Simulation summary

We ran BLYP on Ti4AuC2S (P-6m2) (remark: doubtful: it includes the strain energy of another functional's geometry) and found that its formation energy is -1.02 eV/atom.